First-principles data

Within DFT (r2SCAN), InAl2C (P63/mmc) is found to have a formation energy from the elements of 0.0 eV per atom.
Within hybrid DFT (HSE06), Ce<sub>2</sub>MnCoSb<sub>2</sub>O<sub>2</sub> (#6) is found to have a calculated E<sub>g</sub> of 0.0 eV.